Simulation summary

## isolated slab with 6 metal-atom layers built from bulk ferroelectric Pca21 Hf0.5Zr0.5O2 in the (011) orientation, spontaneous polarization along c, Hf/Zr/Hf/Zr plane sequence, 3 H2O/37 Å² adsorbed on each face, 1 H⁺/37 Å² shifted from the + face to the − face
LDA on r²SCAN+rVV10 geometries results
remark: not checked against measurements
γ_surf (mean of both faces, relative to the crystal and free H2O at 0 K): -0.50 J/m²
E_form from bulk monoclinic P21/c and free molecular H2O at 0 K: -150.5 meV per cation
bulk energy of the parent phase with respect to monoclinic P21/c bulk: 43.3 meV per cation
ΔE per cell for H2O uptake by the bare film (ΔE < 0 is favorable): -11.690 eV